First-principles data

formula & space group & case & method & remark & result & experiment \\
\hline
Au4N3F3 & C2 & (100) surface, 13.4 Å film & RPBE+D3 & - & electron affinity 5.08 eV & - \\
In$_5$AlN$_6$ & P3m1, No. 156 & neutral vacant In site (VIn) (site 2 of 5), 36-site supercell & GGA-PBE & - & net spin moment of the cell 2.999 μB & - \\
Hf$_4$N$_3$ & I4/mmm, No. 139 & (100) surface plane, t$_{film}$ = 6.8 Å & GGA-PBE & - & density of states within about 0.2 eV of the Fermi level 0.556 states/eV per atom & - \\
4H-ZnS & - & As substitutional on S (AsS) (site 1 of 2), 1 out of 16 & RPBE & doubtful: the moment doesn't fit the electron count, so bands are partly filled on this k-mesh & calculated widest gap near the Fermi level 2.013 eV; calculated gap between filled and empty levels 0.000 eV & undoped ZnS (4H, P63mc): band gap 3.85 eV \\
tetragonal BaHf$_2$O$_6$Sr & P4/mmm, tetragonal & - & GGA-PBE & - & volume 14.6 Å³ per atom & - \\
CoMnAs2 & Pmn21 & (100) surface, 5.2 Å film & LDA & - & density of states within about 0.2 eV of the Fermi level 0.812 states/eV per atom; spin polarisation near the Fermi level -9.78 %; largest spin moment on one atom 3.318 μB & - \\
SnGe2C3 & Imm2 & (010) surface, 10.0 Å film, hydrogen-capped & GGA-PBEsol & - & ionization potential 4.28 eV & - \\
Ce$_2$Cu$_3$Zn & Cm, No. 8 & - & MACE-MPA-0 (machine-learned potential) & - & bulk modulus 67 GPa & - \\
HfSnS$_2$Se$_2$ & P2/m, No. 10 & 2D sheet, 1-layer-thick film & LDA & doubtful & density of states within about 0.2 eV of the Fermi level 0.173 states/eV per atom & - \\
TaMoGe₂Si₂ & I4₁md & - & MACE-MPA-0 (machine-learned potential) & - & shear modulus (Hill average) 128.1 GPa; Young's modulus (Hill average) 310.6 GPa; highest zone-centre vibration of the computed cell 297.3 cm⁻¹; energy of mixing from TaGeSi and MoGeSi in the I4mm structure 11.90 meV/atom & - \\
Mo$_2$Se$_3$Te & P3m1, No. 156 & neutral interstitial F atom (F$_{i}$), 24 atoms per supercell, pure elements as reference & SCAN & doubtful: it includes the strain energy of another functional's geometry & defect formation energy -0.31 eV & - \\
VFe & Pm-3m & (110) surface, 10.2 Å film & GGA-PBE & doubtful & surface energy 2.40 J/m² & - \\
HfTiS$_4$ & Pc, No. 7 & (010) surface plane, t$_{film}$ = 6.2 Å & r²SCAN & - & ionization potential 6.92 eV & - \\
BaScGa$_8$ & C2/m, No. 12 & (010) surface plane, t$_{film}$ = 9.2 Å & rev-vdW-DF2 & - & density of states within about 0.2 eV of the Fermi level 0.337 states/eV per atom & - \\
wurtzite InSb & P6$_3$mc, No. 186 & - & PBEsol0 & - & calculated gap between filled and empty levels 0.056 eV & - \\
LiO$_4$Br & - & Se substitutional on Br (SeBr) in a sheet, 1 out of 4 & GGA-PBEsol & - & net spin moment of the cell 1 μB; largest spin moment on one atom 0.189 μB & - \\
B2 MgRh & - & - & GGA-PBE & - & energy of formation -0.44 eV per atom & - \\
HfZrTiN$_3$ & P3m1, No. 156 & F substitutional on N (FN) (site 4 of 6), 16.7% F substitution & LDA & - & lattice constant a 3.112 Å; lattice constant c 16.80 Å; mean distance from the doped site to its 6 nearest neighbours 2.503 Å; change in volume per atom 10.42 % & - \\
RbC$_2$N$_3$ & - & thin film exposing the (100) face, with a thickness of about 9 Å & PBE0@PBE & - & electron affinity 1.00 eV & - \\
NaLiSr$_6$Ir$_2$O$_{12}$ & R32, No. 155 & - & SCAN & doubtful: it includes the strain energy of another functional's geometry & energy of formation -2.35 eV per atom & - \\
InScO3 & C2/m & (100) surface, 11.6 Å film & GGA-PBE & - & electron affinity 4.18 eV & - \\
CsHClF & Ima2, No. 46 & O substitutional on Cl (OCl), 1 out of 8 & GGA-PBEsol & - & lattice constant a 8.415 Å; lattice constant b 6.874 Å; lattice constant c 6.637 Å; mean distance from the doped site to its nearest neighbour 1.029 Å; change in volume per atom -1.238 % & - \\
Zn$_2$SiO$_4$ & Pbam, No. 55 & (010) surface plane, t$_{film}$ = 4.7 Å & GGA-PBEsol & - & electron affinity 3.47 eV & - \\
TaNb$_2$VO$_8$ & C222, No. 21 & - & GGA-PBE & - & net moment 0.18 μB per atom & - \\
ScGe$_2$NbO$_8$ & I$\bar{4}$m2, No. 119 & - & mBJ & doubtful & mean electron mass 3.14 electron masses & - \\
SnGeO$_2$ & P4/nmm, No. 129 & neutral native O interstitial (O$_{i}$), 32 atoms per supercell, pure elements as reference & rev-vdW-DF2 & - & defect formation energy -2.30 eV & - \\
CdZnSn$_2$O$_6$ & R3, No. 146 & - & GGA-PBEsol & - & lattice constant a 5.415 Å; lattice constant c 14.41 Å & - \\
TiGeSi & Fdd2, No. 43 & (100) surface plane, t$_{film}$ = 4.9 Å & BLYP & - & density of states within about 0.4 eV of the Fermi level 0.556 states/eV per atom & - \\
HfZrN$_2$ & Pmmn, No. 59 & - & PET-OMat-S (machine-learned potential) & - & energy of formation -1.77 eV per atom & - \\
ferroelectric LiTaO3 & R3c & - & GGA-PBE & - & calculated smallest direct gap 3.733 eV & smallest direct gap 4.9 eV (298 K) \\
MoAlB MAB phase & - & (001) surface plane, t$_{film}$ = 7.7 Å & r²SCAN & doubtful: it includes the strain energy of another functional's geometry & surface energy 2.97 J/m² & - \\
In$_2$GaNAs$_2$ & Imm2, No. 44 & (100) surface plane, t$_{film}$ = 3.9 Å & r²SCAN & - & calculated smallest direct gap 1.925 eV & - \\